At the HSE06 on r2SCAN geometries level, a Zn atom (bonded to 4 O; 3.34 Å from the defect) at an O vacancy (charge 0; the missing O was bonded to 2 In and 2 Zn; nearest metals In at 1.5 Å, Zn at 2.3 Å, In at 2.3 Å, Zn at 3.3 Å and Ga at 3.4 Å) in low-density a-InGaZnO4 (ρ = 5.24 g/cm³) (remark: such values missed their lab check; a learned potential made the glass; the sign means little, as η is near 1) shows a C_Q(⁶⁷Zn) of -30.6 MHz.